formula & space group & functional & superconducting critical temperature from the anisotropic Eliashberg equations with spin-orbit interaction [K] \\
\hline
Ta2WRu & Fm-3m & anisotropic Eliashberg theory in PBEsol, with spin-orbit coupling & 0.0 \\
Sr3Ir4Ga4 & I-43m & anisotropic Eliashberg theory in PBEsol, with spin-orbit coupling & 1.0 \\